Computed values

Crystal & Symmetry & Case & Theory & Remark & Result \\
\hline
Ga7P2As5 & R3m, #160 & - & LDA & - & average electron effective mass 0.05 m_0 \\
As4SeS & Pc, #7 & - & rev-vdW-DF2 & - & volume per atom 22.0 A^3/atom \\
Ni2Cu3Ag3 & P-6m2, #187 & - & PBE & - & density ρ 8.838 g/cm3; mean NN distance 2.475 Å; lattice parameter along the a axis 4.219 Å; lattice parameter c 7.698 Å; first-shell ⟨d⟩ at the Ag site 2.699 Å \\
GeBr4 & P21/c & at 1 GPa & r²SCAN+D3(BJ) & doubtful & average electron effective mass 0.90 m_0 \\